Simulation summary

O vacancy with added H and OH near the interface of SiO2 on Si(001) (model 2), z = 0.8 Å into Si, with z = 0 at interface 1 / HISS (remark: one site in one model; shallow levels aren't counted; a lower structure may be missing) / stable defect charge state q from VBM to CBM of Si 0.00 e